## reaction Ru(C2H5)Cp(CO)2* → Ru(C2H5)Cp(CO)* + CO* on Ru(0001) precovered with 3.1 C2H5 per nm², supercell area of 1.59 nm²
rev-vdW-DF2 results
remark: the barrier may be too high, as the path starts above the reactants' lowest state
Ru-C distance in the transition state (breaking bond): 2.49 Å
magnitude of the transition state's imaginary frequency (rigid slab): 136 cm-1
net Bader charge on the adsorbate in the transition state: -0.88 e
zero-point correction to the forward barrier: -0.05 eV